Calculated properties

[ωB97M-V//r2SCAN+rVV10] H-terminated Ge(100)-(2×1) with one H per dimer atom, reaction Ge-H* + Ti(OiPr)4 → Ge-OiPr* + TiH(OiPr)3 (ligand's swap with surface hydrogen), 1.28 nm² cell (remark: not checked against measurements): energetic span of the reaction path, desorption included (largest rise from any state to a later one) = 2.16 eV
[PBEsol on HSE06 geometries] quartz (SiO₂) in P3₂21, trigonal, Ge_Si-S_O pair, charge +1, spin 1/2, about C1 symmetry, nucleus: Ge with 3 O at 1.70 to 1.72 Å and 1 S at 2.25 Å, part of the defect, 2.25 Å from the atom with the most spin: ⁷³Ge NQCC (eQV_zz/h) = -35.6 MHz, spin density integrated over the atom's Voronoi cell = -0.002 electrons
[transition-state theory on PBEsol] hafnium adatom on rhodium (111) (remark: the same calculation in r2SCAN+rVV10 missed its lab check on barriers): adatom hop rate per path along the easy diffusion direction at 25 °C = 6e+06 s⁻¹, adatom hop rate per path along the easy diffusion direction at 100 °C = 7.6e+07 s⁻¹, adatom hop rate per path along the easy diffusion direction at 250 °C = 1.4e+09 s⁻¹, adatom hop rate per path along the easy diffusion direction at 400 °C = 6.8e+09 s⁻¹
[PBEsol on HSE06 geometries] HfO₂ in Pca2₁, orthorhombic, C_O-Si_Hf pair, charge +1, spin 1/2, on the O site with 4 Hf at a mean 2.18 Å, about C1 symmetry, nucleus: Hf with 7 O at 2.01 to 2.36 Å, 3.23 Å from the atom with the most spin (remark: the electron may be partly the host's own; the isotropic part lacks core polarization): Hf-177 isotropic HFCC = 15.4 MHz, ¹⁷⁷Hf anisotropic hyperfine parameter b (A∥ = a + 2b) = 2.10 MHz
[harmonic transition-state theory on RPBE//rev-vdW-DF2] the reaction SiH4* → SiH3* + H* on Mo(110) precovered with 2.7 N(CH3)2 per nm², 1.12 nm² cell: base-10 logarithm of the per-site reverse rate constant in s⁻¹ at 300 °C and unit coverages = 8.7, log10 of the probability of reaction per impinging gas molecule at 300 °C, provided the layer does not block it = 0.0
[DFT-r2SCAN] amorphous Ga₂O₃, O atom (bonded to 3 Ga; 3.57 Å from the defect) at interstitial H (charge +1; as a hydroxyl; nearest metals Ga at 2.3 Å, Ga at 2.4 Å, Ga at 2.7 Å, Ga at 2.7 Å and Ga at 3.0 Å) (remark: not checked against measurements; a learned potential made the glass; without the cell's charged background, about 0.2 eV higher per unit of positive charge; with the core hole its sign may differ): O 1s binding energy shift without final-state effects, relative to the O average in the defect-free film = 0.66 eV, ΔEB(O 1s, initial state) with respect to the same site in the defect-free cell = 0.21 eV
[r2SCAN on HSE06 geometries] rutile GeO₂ in P4₂/mnm, tetragonal, N_O-Si_Ge pair, charge 0, spin 1/2, about C2v symmetry, nucleus: O with 3 Ge at 1.89 to 1.90 Å, 2.51 Å from the atom with the most spin (remark: in a test radical the isotropic part was over 25% off the all-electron value): isotropic ¹⁷O hyperfine constant A_iso = 5.95 MHz, anisotropic ¹⁷O hyperfine coupling constant b (A∥ = a + 2b) = -1.42 MHz
[r2SCAN+rVV10 on rev-vdW-DF2 geometries] bare AlN(10-10), ordered monolayer of the phosphonic acid C11H25O4P (R-PO(OH)2 → RPO3H* + H*, R = 11-hydroxyundecyl, H* on a surface anion), 3.24 molecules per nm², 1 per cell (remark: not checked against measurements; protons moved, so the layer isn't quite the equation's product): per-molecule reaction energy ΔEr (from the uncoated surface and gaseous reactant, ΔEr < 0 favorable) = -7.75 eV